Simulation summary

According to r²SCAN, a Zn atom (bonded to 4 O; 3.86 Å from the defect) at interstitial H (charge -1; as H on metal; nearest metals Zn at 1.6 Å, Zn at 1.7 Å, Ga at 3.7 Å, In at 3.8 Å and Zn at 3.9 Å) in InGaZnO$_{4}$ (amorphous, low density, 4.75 g/cm³) (remark: not checked against measurements; a learned potential made the glass; usually not the lowest form at this charge; includes a lasting rearrangement of the glass; without the cell's charged background, about 0.2 eV higher per unit of positive charge; with the core hole its sign may differ) has an initial-state Zn 1s binding-energy shift (relative to its element's mean in the defect-free film) of 0.28 eV and an initial-state Zn 1s binding-energy shift (relative to the same atom without the defect) of 0.07 eV.